| Compound | Space group | Case | Functional | Remark | KE(defect B)/KE(mode) | Mode kinetic energy fraction on N at 1.68 Å from the defect's B | Mode kinetic energy fraction on N at 1.66 Å from the defect's B | Mode kinetic energy fraction on N at 1.67 Å from the defect's B | Vibration angle of the defect's B atom with respect to the c-axis [°] |
|---|---|---|---|---|---|---|---|---|---|
| wurtzite GaN | No. 186 | gallium-site boron adjacent to gallium-site iron (BGa–FeGa), charge 0, C1 symmetry, local vibrational mode: the highest of 7 | r2SCAN | may lie within the host's longitudinal optical band | 0.37 | 0.13 | 0.11 | 0.11 | 73 |